First-principles data

* Ti2PtCu (P4/mmm, tetragonal): DFT-PBE formation energy -0.5 eV atom⁻¹
* ordered Hf0.25Zr0.75S2, two-dimensional (2D) nanosheet: AM05 formation energy -1.5 eV atom⁻¹
* SnHf2N4 (Imma, orthorhombic): RPBE (remark: doubtful: it includes the strain energy of another functional's geometry) formation energy -0.8 eV atom⁻¹
* PbGeSSe (R3m): DFT-r2SCAN (remark: doubtful: it includes the strain energy of another functional's geometry) formation energy -0.4 eV atom⁻¹
* GePbCSn (P3m1, trigonal): PET-OMat-S (machine-learned potential) formation energy 0.8 eV atom⁻¹
* NbTiS4 (P-3m1, trigonal): DFT (LDA) formation energy -1.5 eV atom⁻¹
* PtCoSi (P63/mmc, hexagonal): DFT-PBEsol formation energy -0.5 eV atom⁻¹
* Ag2Bi2S3Te3 (Cm, monoclinic): DFT-PBE formation energy 0.0 eV atom⁻¹
* W4Hf3Si5 (Cm, monoclinic): revPBE (remark: doubtful: it includes the strain energy of another functional's geometry) formation energy -0.1 eV atom⁻¹
* IrRh4Al5 (P4/m, tetragonal): DFT-PBE (remark: doubtful: it includes the strain energy of another functional's geometry) formation energy -1.0 eV atom⁻¹
* GaScO3 (R-3, rhombohedral): DFT-PBE (remark: doubtful: it includes the strain energy of another functional's geometry) formation energy -2.6 eV atom⁻¹
* Hg2Zn2S3Se (P3m1, trigonal): DFT-r2SCAN formation energy -0.5 eV atom⁻¹
* ordered Hf0.5Ti0.5Si (Pmmm, orthorhombic): DFT-PBE formation energy -0.5 eV atom⁻¹
* MnFeGe4 (I422): DFT-PBEsol formation energy -0.2 eV atom⁻¹
* Ga3PAsSb (Imm2, orthorhombic): DFT-PBE (remark: doubtful: it includes the strain energy of another functional's geometry) formation energy -0.2 eV atom⁻¹
* RhPtAl2 (P4/mmm, tetragonal): DFT-PBE formation energy -1.0 eV atom⁻¹